First-principles data

Si(110) with adsorbed H covering the rest of the surface, band of the Ge-H stretch of GeH bonded to Ge and two Si (one mode per cell) at the reacting site after the step Si2H6(g) → Si2H5* + H* (at two bonded surface atoms (bare Ge and bare Ge)), supercell cross-section 1.3 nm² by rev-vdW-DF2 (remark: not checked against measurements; the product may have lower forms) -> IR intensity per cell with the field normal to the surface 9.3 km/mol